First-principles data

| Compound | Symmetry | Functional | Energy width ΔE of the hyperbolic window [eV] | avg. Im ε_inter for λ from 800 to 2500 nm |
|---|---|---|---|---|
| HfZrP2 | P-3m1 | r2SCAN | 0.00 | 34 |